Simulation summary

## AgCuSr in #187
HSE06 results
remark: doubtful
Fermi-surface average of v$_F$: 8.682 10⁵ m/s

## CaRuSi2 in P4/mmm
WC results
cell volume per atom: 16.2 Å³ per atom

## C$_4$Sn$_2$TiV in #156
optPBE-vdW results
cell volume per atom: 14.6 Å³ per atom

## kotulskite (PdTe) in #194
PBEsol+SOC results
N(E) within ~0.2 eV of E$_F$: 0.523 states/eV per atom